Simulation summary

| crystal | symmetry | theory | remark | energy of mixing from MgHfSb and MgHfAs in the I4/mmm structure [meV/atom] |
|---|---|---|---|---|
| orthorhombic Mg4Hf4SbAs3 | Amm2, orthorhombic | optB88-vdW | doubtful: it includes the strain energy of another functional's geometry | 14.05 |